Within hybrid DFT (HSE06), SrGeP [P4/nmm] is found to have a lowest optical phonon at the zone centre (negative if imaginary) of 24.88 cm⁻¹.

MgScCu [P-62m] was studied in DFT (PBEsol) (remark: without LO-TO splitting), where its highest zone-center phonon frequency equals 307 cm-1.

ordered Cd0.2Zn0.8Se [R3m] was studied in PET-OMAD-S (machine-learned potential), where its formation energy equals -0.64 eV/atom.

Within hybrid DFT (HSE06), La2Y2Pt2O [I4/mmm] (remark: doubtful: the average over energy may be far from the value at the Fermi level itself, and can even change the other way) is found to have a density of states within about 0.2 eV of the Fermi level of 0.553 states/eV per atom.

Within OFR2, Y5Ge [C2/m] (remark: doubtful: it includes the strain energy of another functional's geometry) is found to have a formation energy of -0.17 eV/atom.

Within DFT (PBEsol), EuCa3Zn2 [P4mm] is found to have a volume of 29.0 Å³/atom.

Within DFT (PBEsol), CoCu2In [P4/mmm] (remark: without LO-TO splitting) is found to have a highest zone-center phonon frequency of 249 cm-1.

ordered Cd0.25Zn0.75S0.75Te0.25 [P3m1] was studied in hybrid DFT (HSE06), where its lattice constant a equals 4.044 Å, its lattice constant c equals 13.28 Å, its density equals 4.699 g/cm³, its mean distance to the nearest neighbour equals 2.416 Å, its shortest distance from S to its first shell of neighbours equals 2.331 Å and its longest distance from S to its first shell of neighbours equals 2.547 Å.